Computed values

Crystal & System & Method & Remark & Length of the Si–F bond [Å] & Bonded Si–Si distance [Å] & Si–O(ads) bond length [Å] & Si–Ru(ads) bond length [Å] \\
\hline
F-terminated Si(100)-(2×1) (one F per dimer atom) & surface Si atom (bonded to F and Si, and to O and Ru of the adsorbate; 0.8 Å below the adsorbate-free surface's top heavy atom) beside reacted RuO4 (split into O2Ru (on Si) and 2 × O (on Si)), adsorbed at an areal density of 0.85/nm² & r2SCAN+rVV10 & other products may be lower & 1.59 & 2.36 & 1.62 & 2.33 \\